Calculated properties

crystal & case & theory & remark & result \\
\hline
gas-phase reaction Fe(dmap)2 + H2O → Fe(OH)(dmap) + Hdmap & dmap: 1-dimethylamino-2-propoxo & r2SCAN-D4//PBE0-D3(BJ) & not checked against measurements; the saddle lies below the separated products; a ground state's spin is unsure; the reactants first form a complex; the barrier from the reactants' complex may be much higher & activation enthalpy at 298 K (one step, from separated reactants) -27.9 kJ/mol \\
Sc/Ta co-substituted Pca2₁ Hf0.5Zr0.5O2 (Sc on 12.5% of cation sites, Ta on 12.5% of cation sites) & unstressed, one Hf12Zr12Sc4Ta4O64 special quasi-random structure, single-domain, long axis labelled 1, positive 3 along the polarization relative to the fluorite parent phase & HSE06 & not checked against measurements & elastic constant C44 92 GPa; elastic constant C55 81 GPa; elastic constant C66 124 GPa \\
an isolated pair of neutral Cu and Hf atoms & lowest electronic state found, relative to the separate atoms & scalar-relativistic r2SCAN & not checked against measurements; lacks spin-orbit coupling, which matters here & interaction energy (1 Å apart) 140.6 eV; interaction energy (1.1 Å apart) 85.52 eV; interaction energy (1.2 Å apart) 52.14 eV; interaction energy (1.3 Å apart) 31.77 eV; interaction energy (1.4 Å apart) 19.34 eV; interaction energy (1.5 Å apart) 11.58 eV \\
Mo(HF)N adsorbed on Mo/N-terminated β-Mo2N(001) & - & optB88-vdW//rev-vdW-DF2 & the same calculation in rev-vdW-DF2 missed its lab check; some starts fell apart, so it may be short-lived & formation energy (against Mo(s), HF(g), NH3(g) and H2(g)) 0.45 eV \\
gas-phase reaction GeH2(PH3) → GeH2 + PH3 & - & a collision-limit estimate on ωB97M(2)//PBE0-D3(BJ) & not checked against measurements & log10 of an upper bound on the high-pressure rate constant in s⁻¹ (200 °C) 7.5; log10 of an upper bound on the high-pressure rate constant in s⁻¹ (300 °C) 9.1; log10 of an upper bound on the high-pressure rate constant in s⁻¹ (400 °C) 10.1 \\
atomic Cl adsorbed on fluorinated bixbyite Y2O3(111), with 9.3 F per nm² & 0.52/nm² coverage & r2SCAN+rVV10 & a self-trapped state could be lower; the gap nearly closes, so it's sensitive to the cell and method; one of several forms of this termination & shortest bond from adsorbate Cl to surface Y 2.59 Å \\
gaseous AlCl(NCO) & name: chloro(isocyanato)aluminium & binary-encounter-Bethe (BEB) theory on Hartree-Fock orbitals with an ωB97M-V threshold & not checked against measurements & total electron-impact ionization cross section at 10 eV 0.190 Å²; total electron-impact ionization cross section at 12 eV 0.454 Å²; total electron-impact ionization cross section at 15 eV 1.41 Å²; total electron-impact ionization cross section at 20 eV 3.47 Å²; total electron-impact ionization cross section at 30 eV 6.55 Å²; total electron-impact ionization cross section at 50 eV 9.11 Å² \\
Si2N2O with an amorphous structure & reaction Si-O + H2 → Si-H + H-O of one molecule with one Si-O bond, search over bonds of this kind, lowest result & rev-vdW-DF2 on r2SCAN+rVV10 geometries & the same calculation in r2SCAN+rVV10 missed its lab check on reaction energies; a learned potential made the glass & reaction energy (from the free gas and the empty glass, negative if favourable) 0.00 eV \\